Calculated properties

| formula | case | method | remark | average bond length for the stretching mode [angstrom] |
|---|---|---|---|---|
| α-cristobalite SiO2(101) with 4.9 single silanols per nm² | band of the antisymmetric Si-Cl stretch of Cl bonded to Si (mixed with the skeletal bend at Si bonded to C, two Cl and O; one mode per cell) at the reacting site after the step O-H* + Si(nPr)Cl3 → O-Si(nPr)Cl2* + HCl, 1.6 nm² cell | rev-vdW-DF2 | the product may have lower forms | 2.070 |